Computed values

When gaseous TeI2 (name: tellurium diiodide) is calculated with binary-encounter-Bethe (BEB) theory on G0W0 levels//ωB97X-D3(BJ) (remark: not checked against measurements), the electron-impact ionisation rate coefficient for Maxwellian electrons at kT = 2 eV is 1.3e-15 m³/s, the electron-impact ionisation rate coefficient for Maxwellian electrons at kT = 3 eV is 8.1e-15 m³/s, the electron-impact ionisation rate coefficient for Maxwellian electrons at kT = 5 eV is 4.1e-14 m³/s and the electron-impact ionisation rate coefficient for Maxwellian electrons at kT = 10 eV is 1.6e-13 m³/s. When a Ga atom (bonded to 4 O; 3.37 Å from the defect) at an O vacancy holding one H (charge +1; as H on metal; the missing O was bonded to 2 Ga and 1 Zn; nearest metals Zn at 1.9 Å, Ga at 2.0 Å, Ga at 2.5 Å, Ga at 3.1 Å and Ga at 3.2 Å) in a-GaZnO (Ga:Zn = 2:1) is calculated with r2SCAN meta-GGA (remark: not checked against measurements; a learned potential made the glass; without the cell's charged background, about 0.2 eV higher per unit of positive charge; with the core hole its sign may differ), the initial-state Ga 1s core-level binding energy shift relative to the Ga average in the defect-free film is 0.06 eV and the Ga 1s binding energy shift without final-state effects, relative to the same atom in the absence of the defect is 0.02 eV. We ran ωB97X-D3(BJ) on the homogeneous gas reaction in which RhCl₃ and SiH(CH₃)₃ swap ligands to yield RhHCl₂ and SiCl(CH₃)₃ (remark: a ground state's spin is unsure) and found that its 298 K reaction entropy at 1 bar is 15.6 J/(mol K) and its ZPE contribution to the enthalpy of reaction is -3.4 kJ/mol. When the reaction CH2NH* → CH2* + NH* on Al/Cu-terminated θ-CuAl2(101) is calculated with harmonic transition-state theory on r2SCAN+rVV10//rev-vdW-DF2 (remark: the same calculation in rev-vdW-DF2 missed its lab check on barriers), the log10 k_fwd (s⁻¹) at 200 °C is 0.6, the log10 k_fwd (s⁻¹) at 300 °C is 2.9, the log10 k_fwd (s⁻¹) at 400 °C is 4.5, the log10 of the backward rate constant in site⁻¹ s⁻¹ at 300 °C and unit coverages is -1.8 and the log10 of the fraction of gas-phase collisions with the surface that lead to reaction at 300 °C is 0.0. We ran PBE0-D3(BJ)/SMD//B3LYP-D4 on the aqueous cleavage of the Si-N bond of Si(NH2)2F-NH2 (a cluster model of silicon nitride) by water (helped by H3PO4) (3 further explicit waters, etchant at 1 mol/L, an alternative to the lowest path found, associative path) (remark: this method missed its lab check; ωB97M-V's Si-N barriers are far below those from measured etch rates) and found that its Gibbs free energy barrier at 25 °C (largest rise from the reactants or any preceding minimum) is 56.9 kJ/mol. When F(O)-N(O) in monoclinic ZrO₂ (charge -1, spin 1/2, on the O site with 4 Zr at a mean 2.21 Å and the O site with 3 Zr at a mean 2.09 Å, about C1 symmetry, nucleus: Zr with 7 O at 2.06 to 2.30 Å, 5.7 Å from the atom with the most spin) is calculated with HSE06 hybrid DFT (remark: hardly checked against measurements for such a metal; the orbital term is left out, and may be large; the isotropic part lacks core polarization), the ⁹¹Zr anisotropic hyperfine coupling constant b (A∥ = a + 2b) is 0.49 MHz. When a Zn atom (bonded to 4 O; 3.95 Å from the defect) at an O vacancy (charge +2; the missing O was bonded to 4 Zn; nearest metals Zn at 2.0 Å, Zn at 2.1 Å, Zn at 2.3 Å, Zn at 2.5 Å and Zn at 3.5 Å) in amorphous In-Zn oxide (In:Zn = 1:2) is calculated with r2SCAN meta-GGA (remark: such values missed their lab check; a learned potential made the glass; includes a lasting rearrangement of the glass), the ⁶⁷Zn C_Q is 22.1 MHz and the EFG asymmetry parameter η is 0.79. We ran r2SCAN meta-GGA on wurtzite ZnO with Cd on 8.33% of the cation sites ((0001) film at 0% biaxial strain, one quasi-random Zn44Cd4O48 cell, single domain) (remark: not checked against measurements) and found that its elastic constant C11 is 201 GPa, its elastic constant C12 is 126 GPa, its elastic constant C13 is 111 GPa, its elastic constant C33 is 208 GPa and its elastic constant C44 is 36 GPa. When interstitial H in amorphous In-Hf oxide (In:Hf = 5:1) (155-atom sample no. 5) is calculated with r2SCAN meta-GGA (remark: a learned potential made the glass; not checked against measurements), the average site energy over all O sites, referenced to the lowest-energy configuration found, q = +1 is 0.70 eV and the energy scatter (1σ) over all O sites, charge +1 is 0.37 eV. We ran DFT (PBEsol) on the band of the rock of NH2 bonded to Si (the 3rd highest in wavenumber of 3 such; one mode per cell) at the reacting site after the step N-H* + Hf(NEtMe)4 → N-Hf(NEtMe)3* + HNEtMe on β-Si₃N₄(0001) with surface densities of 6.0 nm⁻² for NH₂ and 6.0 nm⁻² for NH (1.5 nm² surface cell) (remark: not checked against measurements; the product may have lower forms; rough, from few k-points) and found that its sum of the two in-plane components of the infrared intensity per cell is 160 km/mol. When IrO2 [P42/mnm] (rutile-type structure, in shear on (110) along [001], other stresses relaxed) is calculated with r2SCAN meta-GGA (remark: past the first instability in r2SCAN), the relative volume change at 31.5% shear strain is 1.1 %, the relative volume change at 33.9% shear strain is 1.7 %, the relative volume change at 35% shear strain is 2.1 %, the relative volume change at 36.8% shear strain is 2.8 % and the relative volume change at 38.5% shear strain is 23.6 %. We ran r2SCAN+rVV10 on the reaction H(surface) + 1/2 Br2(g) → Br(surface) + 1/2 H2(g) on 4H-SiC(0001)–H (one H per topmost Si) after Br substitution at 6.1 sites per nm² (0.98 nm² supercell) (remark: this method missed its lab check on metals; on the hexagonally stacked one of this polytype's two terraces) and found that its cumulative average reaction energy up to this coverage, starting from zero is -1.27 eV. We ran ωB97M-V/SMD//B3LYP-D4 with 12 explicit outer waters and a learned potential's vibrations on the aqueous conversion of [Fe(C2H8N2)(OH)(H2O)3]⁺ (octahedral, quintet, ligand bound by 2 amine N) to [Fe(C2H8N2)(OH)(H2O)2]⁺ (square pyramidal, quintet, ligand bound by 2 amine N) (balanced by liquid water; ligand, in any protonation state: ethylenediamine) (remark: not checked against measurements; unsure by about 10 kJ/mol) and found that its Gibbs energy change under standard-state conditions at 25 °C is 10.0 kJ/mol. When Ru(tmm)(CO)₃* → Ru(CO)₃* + tmm* on Ru(101̄5) precovered with 11.8 H per nm² (1.69 nm² cell, tmm: trimethylenemethane) is calculated with optB88-vdW//rev-vdW-DF2 (remark: the same calculation in rev-vdW-DF2 missed its lab check on clean surfaces' barriers; a ligand is bound by another atom than usual), the activation energy (Ea) relative to the adsorbed reactant state is 0.80 eV. We ran r2SCAN+rVV10 on a loss peak (mostly the Si-H stretch of SiH bonded to three Si) in the infrared difference spectrum (after less before, reacting groups only, field normal to the surface, 20 cm-1 line width) of the step N-H* + Hf(NEtMe)4 → N-Hf(NEtMe)3* + HNEtMe on Si(100)-2×1 saturated with one NH₂ and one H per dimer (NH₂ groups aligned on one side of the row) (1.2 nm² surface cell) (remark: not checked against measurements; the product may have lower forms) and found that its IR int. loss (normalized per cell, height-matched single line) is 22 km/mol. We ran B3LYP-D4/C-PCM on the intermediate in the aqueous cleavage of the Si-C bond of Si(OH)3-CH2F (a cluster model of a low-k film, as made or after a plasma) by HF2⁻ (3 further explicit waters, etchant at 1 mol/L, associative path; at this point: adduct) and found that its silicon–carbon separation along the bond to the leaving group is 1.907 Å, its internuclear separation R(Si–F) of the new bond is 1.773 Å and its new bond–leaving group bond angle is 85 degrees. We ran transition-state theory on rev-vdW-DF2//r2SCAN+rVV10 on the reaction O-ZnMe* + H2O → O-Zn(OH)* + CH4 (co-reactant's ligand exchange; following O-H* + ZnMe2 → O-ZnMe* + CH4; the grafted Zn is bonded to one O and one OH of the surface) on bixbyite-structure In₂O₃(111) surface hydroxylated with 3.4 bridge-bonded OH per nm² (1.78 nm² supercell) (remark: r2SCAN+rVV10 missed its lab check on barriers) and found that its log rate (base 10, s⁻¹ per free site) with the gas at 1 Torr as the initial state, at 200 °C is -3.4, its log rate (base 10, s⁻¹ per free site) with the gas at 1 Torr as the initial state, at 300 °C is -2.5, its log rate (base 10, s⁻¹ per free site) with the gas at 1 Torr as the initial state, at 400 °C is -1.9, its log k (base 10, s⁻¹) referenced to the adsorbed state, T = 100 °C is -5.3, its log k (base 10, s⁻¹) referenced to the adsorbed state, T = 200 °C is -1.5 and its log k (base 10, s⁻¹) referenced to the adsorbed state, T = 300 °C is 0.9. We ran r2SCAN+rVV10 on a single Mn adatom on Au(111) under 1.5% of biaxial tension and found that its shortest interatomic distance to Au at the top of the lowest hopping barrier is 2.51 Å, its Δz from the clean surface's topmost atom, at the saddle point of the hop with the lowest activation energy is 1.79 Å, its q_Bader at the saddle point of the easiest hop is 0.88 e and its abs(ms) of the adatom from Hirshfeld partitioning, saddle point of the lowest-barrier hop is 4.80 μB. We ran r2SCAN with a full core hole on an O atom (neighbours Ga at 1.80 Å (which has 4 O), Ga at 1.91 Å (5 O), In at 2.08 Å (5 O)) in amorphous In-Ga-Zn oxide (In:Ga:Zn = 4:1:1) (defect-free, quenched sample 6, 1 eV broadening, energy scale calibrated to ZnO's measured peak) (remark: not checked against measurements; a learned potential made the glass) and found that its X-ray absorption cross-section σ at O K-edge peak 1 of 3 is 1.11 Mb, its peak absorption cross section at the oxygen K edge (2nd peak out of 3) is 0.72 Mb and its O K-edge absorption cross section at the 3rd of 3 peaks is 0.74 Mb. We ran r2SCAN meta-GGA on an O atom (bonded to 1 In, 1 Ga and 2 Zn; 3.95 Å from the defect) at an O vacancy with one H 2.5 Å away (charge -1; as H on metal; the missing O was bonded to 2 Ga and 1 Zn; the metals nearest to the vacant site are Ga at 1.4 Å, Zn at 1.6 Å, Ga at 2.9 Å, Ga at 3.4 Å and Zn at 3.4 Å) in amorphous multicomponent oxide with In, Ga and Zn cations in a mole ratio of 2:3:1 (remark: such values missed their lab check; a learned potential made the glass; metals trap two of the electrons, and in HSE06 such forms are almost never as stable as charge +1) and found that its C_Q(¹⁷O) is -3.22 MHz and its EFG asymmetry parameter η is 0.52. When CH₃CH₂OH(ads) → CH₃CH₂O(ads) + H(ads) on acetylacetonate-covered Rh(111) (1.9 ligands/nm²) (1.57 nm² cell, acac: acetylacetonate) is calculated with rev-vdW-DF2 (remark: this method missed its lab check on clean surfaces' barriers; the barrier may be too high, as the path starts above the reactants' lowest state; any barrier to entering the layer is left out), the transition-state level on the energy profile, with the gas-phase reactant as zero is 0.08 eV. We ran r2SCAN+rVV10 on the short-circuited Rh/PbZr₀.₅Ti₀.₅O₃/Rh heterostructure (tetragonal P4mm film, all layers (001)-oriented) (17 cation planes thick, ending in (Zr,Ti)O2, ordered alloy, fcc Rh strained to fit the film, abrupt single-domain model, planes counted from the interface that the polarization points away from) (remark: not checked against measurements; the electrode is strained by up to 6.0%) and found that its PDOS of cation plane 1 at the Fermi level is 0.063 per eV per cation, its PDOS of cation plane 2 at the Fermi level is 0.0069 per eV per cation, its PDOS of cation plane 3 at the Fermi level is 0.0020 per eV per cation, its PDOS of cation plane 4 at the Fermi level is 0.00016 per eV per cation, its PDOS of cation plane 5 at the Fermi level is 6.8e-05 per eV per cation and its PDOS of cation plane 6 at the Fermi level is 6.8e-06 per eV per cation. We ran r2SCAN meta-GGA on the Ti(Ge) defect in Ge and found that its number of unpaired electrons (q = 0) is 0.0, its number of unpaired electrons (q = -1) is 1 and its Ti local moment for q = -1 (PAW sphere) is 0.80 μB. We ran HSE06 hybrid DFT on Hf on Al's site next to Li on Al's site in wurtzite AlN [P63mc] (charge +1, spin 1, about Cs symmetry, nucleus: N with 3 Al at 1.89 to 1.91 Å and 1 Li at 2.14 Å, with the most spin, mean of 2 alike) and found that its isotropic ¹⁴N hfcc is 9.83 MHz, its ¹⁴N anisotropic hyperfine constant b (A∥ = a + 2b) is 17.8 MHz, its CQ(¹⁴N) is 5.70 MHz, its EFG asymmetry parameter η is 0.01, its atomic spin population (Voronoi partitioning) is 0.762 electrons and its s-orbital spin population in the atom's PAW sphere is 0.017 electrons. When the Co-Ti pair (Co on Cu's site and Ti on Cu's site) in Cu [Fm-3m] (108-site supercell, 4.39 Å apart, on lattice sites 4.37 Å apart, sharing 2 host neighbours) is calculated with PBEsol on rescaled r2SCAN geometries (remark: the same calculation in r2SCAN missed its lab check on indium's pairs in Cu and Ag), the Eb (positive if bound) is 0.057 eV. We ran r2SCAN+rVV10 on the reaction P=O + H2 → P(H)-OH of one molecule with one P=O bond in P2O5-SiO2 glass with an atomic ratio Si:P of 8:1 (model composition Si₃₂P₄O₇₄) (at one 1.45 Å bond picked as typical, with the attacked P bonded to O at 1.45, O at 1.55, O at 1.58 and O at 1.58 Å, and the double bond's O to 1 P, with the molecule beside it, before it reacts) (remark: the glass is a bond-switching model) and found that its net Bader charge of the phosphorus atom under attack is 3.76 e, its net Bader charge on the double-bond oxygen is -1.46 e, its QTAIM charge of the molecule's attacking H atom is -0.02 e and its Bader charge on the transferred H atom is 0.03 e. We ran rev-vdW-DF2 on CO on TiN(111) capped by 1 ML F in the N lattice sites of the next layer (adsorbed without dissociation, 1.08/nm²) (remark: an idealized termination; a bond of the surface opens) and found that its shortest C-Ti bond length between adsorbate and surface is 1.88 Å. We ran G0W0@ωB97X-D3(BJ)//ωB97X-D3(BJ) on gaseous HfCl3(Me-amd) (name: trichloro(N,N'-dimethylacetamidinato)hafnium) (remark: not checked against measurements) and found that its binding energy of occupied level 7 counted down from the HOMO, degenerate levels counted once is 12.4 eV, its binding energy of occupied level 8 counted down from the HOMO, degenerate levels counted once is 12.7 eV, its binding energy of occupied level 9 counted down from the HOMO, degenerate levels counted once is 12.8 eV, its binding energy of occupied level 10 counted down from the HOMO, degenerate levels counted once is 13.2 eV, its binding energy of occupied level 11 counted down from the HOMO, degenerate levels counted once is 14.4 eV and its binding energy of occupied level 12 counted down from the HOMO, degenerate levels counted once is 14.9 eV. When gaseous Mg(NMe2)(OH) (name: (dimethylamido)(hydroxo)magnesium) is calculated with binary-encounter-Bethe (BEB) theory on G0W0 levels//ωB97X-D3(BJ) (remark: not checked against measurements), the electron-impact ionisation rate coefficient for Maxwellian electrons at kT = 2 eV is 6.4e-16 m³/s, the electron-impact ionisation rate coefficient for Maxwellian electrons at kT = 3 eV is 4e-15 m³/s, the electron-impact ionisation rate coefficient for Maxwellian electrons at kT = 5 eV is 2.2e-14 m³/s and the electron-impact ionisation rate coefficient for Maxwellian electrons at kT = 10 eV is 1e-13 m³/s. When gaseous AsH2(NH2) (name: aminoarsine) is calculated with binary-encounter-Bethe (BEB) theory on G0W0 levels//ωB97X-D3(BJ) (remark: not checked against measurements), the total ionisation cross section σ_ion for 100 eV electrons is 7.32 Å², the total ionisation cross section σ_ion for 200 eV electrons is 5.58 Å², the total ionisation cross section σ_ion for 500 eV electrons is 3.17 Å² and the total ionisation cross section σ_ion for 1000 eV electrons is 1.89 Å². When Y-doped wurtzite AlN with Y on 33.3% of cation sites (0% biaxially strained (0001) film, disorder represented by a single Al₃₂Y₁₆N₄₈ SQS, concerted polarization flip through the flat-layered hexagonal structure) is calculated with HSE06 on r2SCAN+rVV10 geometries, the computed VBM–CBM gap (at the transition state) is 2.76 eV. We ran r2SCAN with a full core hole on a hydroxyl's O at interstitial H (charge +1) in amorphous multicomponent oxide with In, Ga and Zn cations in a mole ratio of 1:2:1 (remark: such values missed their lab check; a learned potential made the glass; some sites include a lasting rearrangement of the glass) and found that its O K-edge onset (σ = 0.25 Mb, 1 eV broadening, calibrated to expt. ZnO peak, avg. of 32 sites) is 533.78 eV, its lowest site-resolved O K-edge NEXAFS onset (32 sites, threshold of 0.25 Mb, spectra broadened by 1 eV and calibrated to the experimental peak of ZnO) is 533.09 eV, its O K-edge XANES onset energy (maximum across 32 sites, 0.25 Mb cross-section criterion, 1 eV broadening, energy scale aligned with the measured ZnO peak) is 534.35 eV, its O K-edge onset std. dev. (1σ, 32 sites) is 0.37 eV, its ⟨E_onset⟩ of the O K edge (mean of 8 sites coordinated to 2 Ga, σ_abs = 0.25 Mb, broadening 1 eV, aligned to exp. ZnO peak) is 534.13 eV and its mean E_onset at the O K edge (5 sites bonded to 1 Ga + 1 Zn, threshold 0.25 Mb, broadening 1 eV, calibrated to expt. ZnO peak) is 533.79 eV.